First-principles data

Compound; Space group; System; Method; Surface formation energy [J/m²]
tetragonal RuSmSi; P4/nmm, No. 129; (103) facet, terminated by Si (out of RuSi) over Sm, Ru (out of RuSi) and RuSi; r2SCAN meta-GGA; 1.29
monoclinic RuSnTe; P2_1/c, No. 14; (010) facet, terminated by Sn over Te; r2SCAN meta-GGA; 1.16
La4Mg7Ge6; C2/m; (100) surface, ending in half a plane of Mg over Mg and Mg; r2SCAN meta-GGA; 0.87
orthorhombic RhNdSi2; Cmcm, No. 63; (110) facet, terminated by Nd over Si; r2SCAN meta-GGA; 1.50
WNi4; I4/m; (101) surface, ending in Ni over Ni and W; r2SCAN meta-GGA; 3.10
inverse perovskite PbSr3O; -; (100) facet, terminated by a half layer of Sr2O over SrPb; r²SCAN+rVV10; 0.95
hexagonal aluminum diboride; P6/mmm, No. 191; (10-11) facet, terminated by B over Al; r2SCAN meta-GGA; 1.53
YFe2Ge2; I4/mmm; (101) surface, ending in half a plane of Y over Fe; r2SCAN meta-GGA; 1.66
orthorhombic PdK2S2; Immm, No. 71; (001) facet, terminated by K over PdS2; r2SCAN meta-GGA; 0.44
hexagonal AlScCO; P6_3mc, No. 186; (11-20) facet, terminated by AlScCO over AlScCO; r2SCAN meta-GGA; 2.17
Sc3P; Pnma; (010) surface, ending in Sc over ScP; r2SCAN meta-GGA; 1.57
Ga2GeTe; I-42d; (101) surface, ending in half a plane of Ga over Te; r²SCAN+rVV10; 0.82
monoclinic Hf6C5; C2/m, No. 12; (10-1) facet, terminated by Hf6C5 over Hf6C5; r2SCAN meta-GGA; 2.01
tetragonal Co4Mn3Ge; I4/mmm, No. 139; (101) facet, terminated by a half layer of Ge over Co; r2SCAN meta-GGA; 2.46
tetragonal FeSr2O3Br; P4/nmm, No. 129; (001) facet, terminated by Br over Sr; r²SCAN+U+rVV10; 0.16
B-type terbium disilicate; -; (010) facet, terminated by O (out of 3 O) over O, 2 O (out of 3 O) and Si; r2SCAN meta-GGA; 0.95
monoclinic MnBa2Si2O7; C2/c, No. 15; (110) facet, terminated by O over O and BaSi; r²SCAN+U; 0.70
C14 Mg2Y; -; (10-10) facet, terminated by a half layer of Mg over 2 Mg and Y2Mg; r2SCAN meta-GGA; 1.00
Ca4MnF10; R-3m; (10-11) surface, ending in F over F, Ca, F, Ca, F, F and Mn; r²SCAN+U; 0.74
trigonal Mg2SrN2; P-3m1, No. 164; (10-10) facet, terminated by a half layer of Sr over MgN; r2SCAN meta-GGA; 1.25
Dy3Cu4Sn4; Immm; (100) surface, ending in Dy3Cu4Sn4 over Dy3Cu4Sn4; r2SCAN meta-GGA; 1.40
orthorhombic BaCoSe2O6; Pnma, No. 62; (101) facet, terminated by Ba over 2 O; r²SCAN+U; 0.44
La2Te4O11; C2/c; (001) surface, ending in half a plane of O over Te; r2SCAN meta-GGA; 0.29
monoclinic W2CuYbO8; P2/c, No. 13; (010) facet, terminated by 4 O over Yb; r2SCAN meta-GGA; 0.47